First-principles data

amorphous WO3 slab with a surface OH density of 4.1 per nm², modeling the native oxide on tungsten, Hf(NO3)4 adsorbed, 1.46 nm² cell
functional: rev-vdW-DF2//r2SCAN+rVV10
remark: not checked against measurements; one patch of a glass that a learned potential made
adsorption energy of the intact molecule, negative when bound: -1.20 eV

bare W(110) slab, tetrakis(ethylmethylamido)hafnium adsorbed on a full inhibitor layer of bis(dimethylamino)dimethylsilane (bound by SiMe2(NMe2)2 → SiC4H12N* + C2H6N*; 1.3 per nm²), less one molecule per cell,, 1.48 nm² cell
functional: rev-vdW-DF2//r2SCAN+rVV10
remark: not checked against measurements
adsorption energy of the intact molecule, negative when bound: -1.73 eV

bare Cu(111), tricarbonyl(trimethylenemethane)ruthenium adsorbed on a full inhibitor layer of ethanethiol (bound by EtSH → C2H5S* + ½ H2; 6.1 per nm²), less one molecule per cell,, 1.48 nm² cell
functional: optB88-vdW//r2SCAN+rVV10
remark: not checked against measurements
adsorption energy of the intact molecule, negative when bound: -0.70 eV

dimerized Si(100)-(2×1) slab bearing one NH2 per dimer along one side of the row and one H per dimer along the other, aniline adsorbed, 1.18 nm² cell
functional: HSE06-D3(BJ)//r2SCAN+rVV10
remark: not checked against measurements
adsorption energy of the intact molecule, negative when bound: -0.73 eV